* orthorhombic Y3Pt2Ga9 (123) surface [Immm], top layer 2 Ga, then Ga: r2SCAN meta-GGA isotropic surface stress f (tensile positive) 1.5 N/m
* olivine NaYGeO4 (110) surface, top layer 2 O, then GeO2: r2SCAN meta-GGA occupied surface-state energy relative to the VBM 1.66 eV, lowest empty surface level below the bottom of the conduction band 0.60 eV, isotropic surface stress f (tensile positive) -0.5 N/m
* LiBeN [P21/c], Co on Li's site: HSE06 hybrid DFT transition level ε(0/+) measured from the VBM 2.17 eV, transition level ε(0/+) measured down from the CBM 1.73 eV, transition level ε(−/0) measured from the VBM 3.86 eV, transition level ε(−/0) measured down from the CBM 0.04 eV
* tetragonal Ga2TeS4 [I4/m], S-site N (NS): HSE06 hybrid DFT (remark: further charges may be stable) transition level ε(−/0) measured from the VBM 0.55 eV, transition level ε(−/0) measured down from the CBM 2.04 eV
* tetragonal yttrium niobate [I4_1/a], Nb self-interstitial (Nb_i): HSE06 hybrid DFT transition level ε(0/+) measured from the VBM 4.30 eV, transition level ε(0/+) measured down from the CBM 1.16 eV, transition level ε(−/0) measured from the VBM 4.51 eV, transition level ε(−/0) measured down from the CBM 0.95 eV
* monoclinic HZO [Pc], Al–La complex (AlHf–LaZr), an ordered alloy: r2SCAN meta-GGA (remark: Al_Hf–La_Zr(0) can rearrange into a lower defect; the host may rearrange around Al_Hf–La_Zr(0); Al_Hf–La_Zr can rearrange into a lower defect) transition level ε(2−/0) measured from the VBM 0.73 eV
* Cu5Sn2Te7 [C2]: r2SCAN+rVV10 nearest-neighbour Cu–Te distance 2.54 Å, nearest-neighbour Sn–Te distance 2.78 Å
* monoclinic strontium dialuminate [C2/c], Al self-interstitial (Al_i): r2SCAN with HSE06 band edges (remark: further charges may be stable) transition level ε(+/3+) measured from the VBM 3.59 eV, transition level ε(+/3+) measured down from the CBM 1.96 eV